DFT results

hydroxylated monoclinic HfO2(-111), with 2.3 terminal OH, 2.3 bridging OH and 2.3 H2O per nm², recoil ejection of OH from the surface, kick along the outward normal to the group OH as a whole, which has 1 O-Hf bond to the surface and whose O lies 0.56 Å below the highest atom, 1.31 nm² cell at 0 K, one trajectory after a recoil of 8.088 eV
functional: r²SCAN molecular dynamics
remark: the fragment may still share charge with the slab where its flight was stopped
vertical displacement of OH at 50.29 fs: 3.56 angstrom
vertical displacement of OH at 59.24 fs: 4.01 angstrom
vertical displacement of OH at 70.11 fs: 4.53 angstrom
vertical displacement of OH at 81.09 fs: 5.04 angstrom